Calculated properties

Au3 Cr1 Pd4 (I4/mmm), spins ferromagnetic by DFT-PBEsol -> lattice constant a 3.984 Å, lattice constant c 15.39 Å, density 14.52 g/cm³, mean distance to the nearest neighbour 2.743 Å
Al1 F6 Ir1 (R-3) by DFT-PBEsol -> static dielectric constant 5
Sn1 V1 (P6/mmm), +2% biaxial strain in the (10-10) plane, other dimensions held by DFT-PBEsol -> density of states within about 0.2 eV of the Fermi level 0.863 states/eV per atom, energy relative to the unstrained cell 12.80 meV/atom, mean in-plane stress, positive in tension 5.194 GPa
tricopper silicide (Fm-3m), on the lattice of Fe3Si by DFT-r2SCAN -> theoretical band gap 0.0 eV
magnesium aluminate (R3m), -2.4% uniaxial strain along [11-20] by DFT-PBEsol -> electron effective mass 0.41 m_e
S4 Se1 Sr6 Te1 (C2/m) by SCAN+rVV10 -> hole mass (harmonic mean over directions) 0.541 m_e
ordered Zr0.5Ti0.5Co (Fm-3m), -1.6% biaxial strain in the (111) plane by EAM (force field) -> volume 15 Å³/atom
N2 Se2 Sr5 (C2/m) by DFT-r2SCAN -> hole mass (harmonic mean over directions) 1.682 m_e